Calculated properties

tetragonal copper dialuminide (CuAl$_{2}$) in I4/mcm, diffusion of interstitial S | PBEsol on rescaled r2SCAN geometries (remark: not checked against measurements) | migration energy E$_{m}$ along [001] excluding zero-point energy 1.03 eV | diffusion barrier along [001] with r2SCAN zero-point correction 1.00 eV
hexagonal tantalum mononitride (TaN) in P$\bar{6}$m2, diffusion of interstitial H | r2SCAN+rVV10 on rescaled r2SCAN geometries (remark: not checked against measurements) | migration energy E$_{m}$ along [001] excluding zero-point energy 1.79 eV | diffusion barrier along [001] with r2SCAN zero-point correction 1.68 eV
Ru in P63/mmc, C migration by the interstitial mechanism | r²SCAN (remark: this method missed its lab check on diffusivities) | migration energy E$_{m}$ along [001] excluding zero-point energy 1.46 eV | E$_{m}$ along [001] (with ZPE) 1.45 eV
tetragonal dititanium nitride (Ti$_{2}$N) in P4$_{2}$/mnm, diffusion of interstitial O | PBEsol on rescaled r2SCAN geometries (remark: not checked against measurements) | migration energy E$_{m}$ along [001] excluding zero-point energy 0.56 eV | diffusion barrier along [001] with r2SCAN zero-point correction 0.55 eV